Simulation summary

[r2SCAN] amorphous InGaZnO4 of low density (4.75 g/cm³), In atom (bonded to 5 O; 2.49 Å from the defect) at an O vacancy holding two H (charge +2; as one H on metal and a hydroxyl; the missing O was bonded to 2 In, 1 Ga and 1 Zn; nearest metals Ga at 1.9 Å, In at 2.2 Å, In at 2.6 Å, Zn at 2.6 Å and Zn at 3.5 Å) (remark: not checked against measurements; a learned potential made the glass; without the cell's charged background, about 0.2 eV higher per unit of positive charge; with the core hole its sign may differ): initial-state In 1s core-level shift (CLS) from the mean In binding energy in the defect-free film = 0.23 eV, initial-state In 1s core-level binding energy shift relative to the same atom in the defect-free structure = 0.62 eV